DFT results

Crystal  Symmetry  System  Functional  E_strained − E_unstrained [meV per atom]  Mean in-plane stress σ∥ (positive = tensile) [GPa]
trigonal ordered Ge0.75Si0.25  P3m1, trigonal  +1.5% (0001) biaxial strain  PET-OMat-S (machine-learned potential)  4.950  2.240